First-principles data

When an isolated Co atom adsorbed on Mo(110) covered by two pseudomorphic Pd overlayers is calculated with transition-state theory on RPBE with r2SCAN+rVV10's prefactor (remark: not checked against measurements; probably depends on the cell's size; the added element's arrangement is assumed; the prefactor is assumed, and may be tenfold off), the adatom-surface atom exchange rate per path at 25 °C is 4.4 s⁻¹, the adatom-surface atom exchange rate per path at 100 °C is 1100 s⁻¹, the adatom-surface atom exchange rate per path at 250 °C is 590000 s⁻¹ and the adatom-surface atom exchange rate per path at 400 °C is 1.9e+07 s⁻¹.

We ran transition-state theory on RPBE with r2SCAN+rVV10's prefactor on a single Pt adatom on Cu(110) under 3% of biaxial compression (remark: not checked against measurements; the adatom is metastable, as it's lower once it enters or rearranges the surface; the prefactor is assumed, and may be tenfold off) and found that its adatom-surface atom exchange rate per path at 25 °C is 4.1e+09 s⁻¹, its adatom-surface atom exchange rate per path at 100 °C is 1.4e+10 s⁻¹ and its adatom-surface atom exchange rate per path at 250 °C is 5.8e+10 s⁻¹.

When one adsorbed Ta atom on an Pd(100) substrate is calculated with transition-state theory on r2SCAN+rVV10 with PBEsol's prefactor (remark: this method missed its lab check on barriers; the adatom is metastable, as it's lower once it enters or rearranges the surface; the slab's magnetism may be an artefact; the prefactor is assumed, and may be tenfold off; only a scale, as the barrier is under 3 kT), the adatom-surface atom exchange rate per path at 400 °C is 1.7e+11 s⁻¹.

When a single adsorbed Al atom on Al(111) surface-alloyed with Ag to 25% of the top layer is calculated with transition-state theory on PBEsol with r2SCAN+rVV10's prefactor (remark: not checked against measurements; the added element's arrangement is assumed; the prefactor is assumed, and may be tenfold off), the adatom-surface atom exchange rate per path at 25 °C is 240000 s⁻¹, the adatom-surface atom exchange rate per path at 100 °C is 6.9e+06 s⁻¹, the adatom-surface atom exchange rate per path at 250 °C is 3.2e+08 s⁻¹ and the adatom-surface atom exchange rate per path at 400 °C is 2.7e+09 s⁻¹.